DFT results

intermetallic Nb2WCo4Pt (Pmmm, #47); rev-vdW-DF2; density of states within about 0.2 eV of the Fermi level: 0.854 states/eV per atom